First-principles data

When Cd₆Se₅Te (Cm, no. 8) is calculated with bond-order (force field), the bulk modulus is 49 GPa. When pyrite-type iridium dioxide (+2% (111) biaxial strain) is calculated with PW91, the lowest optical phonon at the zone centre (negative if imaginary) is 176.8 cm⁻¹. When CdZnSSe (P3m1, no. 156) (P = 1 GPa) is calculated with PBE (remark: without LO-TO splitting), the highest zone-center phonon is 310 cm⁻¹. We ran PET-MAD-S 1.6+D3(BJ) (machine-learned potential) on In₈Te₃Se₃S₂ (Pm, no. 6) and found that its volume is 31 Å³ per atom. We ran r2SCAN on Li₃Cd (Fm-3m, no. 225) and found that its elastic constant C44 is 19.37 GPa and its Poisson's ratio (Hill average) is 0.338. We ran MACE-MPA-0 (machine-learned potential) on Cs₃BrI₂ (P4/mmm, no. 123) (+1.5% (001) biaxial strain, out-of-plane dimension fixed) (remark: without LO-TO splitting) and found that its highest zone-center phonon is 114 cm⁻¹. We ran PET-OMat-S+D3(BJ) (machine-learned potential) on Li₂CdSnS₄ (I-42m, no. 121) and found that its elastic constant C44 is 20.97 GPa, its Poisson's ratio (Hill average) is 0.331, its longitudinal speed of sound in a polycrystal is 4.282 km/s, its transverse speed of sound in a polycrystal is 2.155 km/s and its elastic Debye temperature is 256.6 K. When Hf₂BO (R-3m, no. 166) is calculated with PBE, the density of states within about 0.2 eV of the Fermi level is 0.304 states/eV per atom and the mean Fermi velocity is 6.547 10⁵ m/s. When CdMnSSe (Cm, no. 8) (-0.5% (001) biaxial strain) is calculated with SevenNet-0 (machine-learned potential), the volume is 26 Å³ per atom. We ran GW (G0W0 from PBE) on In2GaAlP4 (P-4m2) (-0.5% biaxial strain in the (001) plane) and found that its theoretical smallest direct gap is 1.994 eV. When Li₂Cr₃SeO₈ (R-3m, no. 166) (with the lattice vectors of Li₂Cr₃TeO₈) is calculated with PBEsol, the theoretical band gap is 0.0 eV. When fluorite-type cobalt disilicide (P = 12 GPa) is calculated with PBEsol (remark: without LO-TO splitting), the highest zone-center phonon is 381 cm⁻¹.